am-InGaZnO₄, O atom (bonded to 1 In, 1 Ga and 2 Zn at 1.87 to 2.43 Å), defect-free, quenched sample 8
functional: r2SCAN meta-GGA
remark: such values missed their lab check; a learned potential made the glass
¹⁷O quadrupolar coupling constant C_Q: -3.32 MHz
electric-field-gradient (EFG) asymmetry η: 0.51

amorphous In-Ga-Zn oxide (In:Ga:Zn = 5:1:6), O atom (bonded to 2 In and 2 Zn; 3.24 Å from the defect) at an O vacancy holding one H (charge +1; as H on metal; the missing O was bonded to 2 In and 2 Zn; nearest metals Zn at 1.9 Å, In at 2.0 Å, In at 2.2 Å, Zn at 2.4 Å and Zn at 3.0 Å)
functional: HSE06 on r2SCAN geometries
remark: such values missed their lab check; a learned potential made the glass
¹⁷O quadrupolar coupling constant C_Q: 3.24 MHz